First-principles data

| Formula | Space group | System | Method | Result |
|---|---|---|---|---|
| rhombohedral Zr2Hf2C3N | R-3m, rhombohedral | +2.4% biaxial strain in (0001), no Poisson relaxation | r2SCAN meta-GGA | near-Fermi-level density of states (DOS, window half-width ≈ 0.2 eV) 0.154 states/eV per atom |
| tetragonal NbZrHfVO8 | I-4, tetragonal | at p = 1.5 GPa | r²SCAN+D3(BJ) | total magnetic moment per atom 0.17 μ_B/atom |
| CuCd5O6 | P31m | - | DFT (PBEsol) | heat of formation -0.86 eV/atom |
| SnReS2Se2 | P-6m2 | - | PBE+D3(BJ) | average volume per atom 20.9 Å3/atom |